r2SCAN meta-GGA predicts that KSr4(BO3)3 (Ama2) has a one-dimensional rms displacement of K atoms at 298 K of 0.136 Å, a one-dimensional rms displacement of Sr atoms at 298 K of 0.082 Å, a one-dimensional rms displacement of B atoms at 298 K of 0.081 Å and a one-dimensional rms displacement of O atoms at 298 K of 0.101 Å.
r²SCAN and HSE06 gives BaRhTeO6 (P312) a highest LO frequency of the IR-active modes of 690 cm-1.